| Crystal | System | Functional | Remark | Result |
|---|---|---|---|---|
| fluorinated α-Al2O3(0001), with 15.3 bridging F per nm², after replacing 4.4 O per nm² by 2 F each | reaction O(surface) + F2(g) → 2 F(surface) + 1/2 O2(g), 1.37 nm² surface cell | RPBE//r2SCAN+rVV10 | not checked against measurements; a rebuilt layer, which a real surface needn't reach | cumulative average reaction energy up to this coverage, starting from zero -3.69 eV |
| N/Al(110) with 4.4 N atoms nm⁻² adsorbed on the originally clean surface | reaction NH3(g) → N(surface) + 3/2 H2(g), 0.90 nm² surface cell | r2SCAN+rVV10 | this method missed its lab check; a rebuilt layer, which a real surface needn't reach | cumulative average reaction energy up to this coverage, starting from zero -0.75 eV |
| (2×1) O/Mo(110) surface (1/2 ML O in 3-fold hollows) with an additional 14.3 adsorbed Cl per nm² | reaction HCl(g) → Cl(surface) + 1/2 H2(g), 1.12 nm² surface cell | RPBE//r2SCAN+rVV10 | r2SCAN+rVV10 missed its lab check; a rebuilt layer, which a real surface needn't reach | cumulative average reaction energy up to this coverage, starting from zero -0.21 eV |
| HF-adsorbed bixbyite In2O3(111) (0.6 HF/nm², initially bare) | reaction HF(g) → HF(surface, split or whole), 1.78 nm² surface cell | RPBE//r2SCAN+rVV10 | not checked against measurements | cumulative average reaction energy up to this coverage, starting from zero -1.50 eV |
| (010) face of orthorhombic NiSi (Pnma, b shortest), initially bare, with chlorine adsorbed at an areal density of 0.9 atoms nm⁻² | reaction Cl(g) → Cl(surface), 1.13 nm² surface cell | rev-vdW-DF2//r2SCAN+rVV10 | not checked against measurements; the starting surface has a lower form | cumulative average reaction energy up to this coverage, starting from zero -3.75 eV |
| initially bare wurtzite ZnO(10-10), after replacing 0.7 O per nm² by 2 Br each | reaction O(surface) + 2 HBr(g) → 2 Br(surface) + H2O(g), 1.34 nm² cell | HSE06//r2SCAN+rVV10 | not checked against measurements | cumulative average reaction energy up to this coverage, starting from zero -2.52 eV |
| initially bare InP(110), after adsorbing 6.1 HF per nm² | reaction HF(g) → HF(surface, split or whole), 1.47 nm² cell | RPBE//r2SCAN+rVV10 | r2SCAN+rVV10 missed its lab check on metals | cumulative average reaction energy up to this coverage, starting from zero -0.58 eV; mean energy change of the reaction on going from 4.1 nm⁻² to this coverage -0.32 eV |
| initially bare Si0.5Ge0.5(100), with buckled dimers (p(2×2)), after adsorbing 3.3 F per nm² | reaction HF(g) → F(surface) + 1/2 H2(g), 1.23 nm² surface cell | HSE06//r2SCAN+rVV10 | r2SCAN+rVV10 missed its lab check on metals; one random arrangement of the alloy | cumulative average reaction energy up to this coverage, starting from zero -1.66 eV |
| rearranged form of bare β-Ga2O3(010), after replacing 7.3 O per nm² by S | reaction O(surface) + 1/2 S2(g) → S(surface) + 1/2 O2(g), 1.37 nm² surface cell | RPBE//r2SCAN+rVV10 | not checked against measurements; a rebuilt layer, which a real surface needn't reach | cumulative average reaction energy up to this coverage, starting from zero 0.91 eV |
| initially clean amorphous InGaZnO4 after adsorption of 6.0 HBr/nm² | reaction HBr(g) → HBr(surface, split or whole), 1.16 nm² surface cell | r2SCAN+rVV10 | not checked against measurements; a rebuilt layer, which a real surface needn't reach; one patch of a glass that a learned potential made | cumulative average reaction energy up to this coverage, starting from zero -2.09 eV; mean energy change of the reaction on going from 3.4 nm⁻² to this coverage -1.40 eV |
| HBr-dosed m-HfO2(-111), initially clean, at an uptake of 0.8 HBr nm⁻² | reaction HBr(g) → HBr(surface, split or whole), 1.31 nm² surface cell | RPBE//r2SCAN+rVV10 | not checked against measurements | cumulative average reaction energy up to this coverage, starting from zero -1.28 eV |
| H/Cu(110) with 16.7 H atoms nm⁻² adsorbed on the originally clean surface | reaction 1/2 H2(g) → H(surface), 0.72 nm² surface cell | RPBE//r2SCAN+rVV10 | r2SCAN+rVV10 missed its lab check; a rebuilt layer, which a real surface needn't reach | cumulative average reaction energy up to this coverage, starting from zero 0.05 eV; mean energy change of the reaction on going from 11.2 nm⁻² to this coverage 0.23 eV |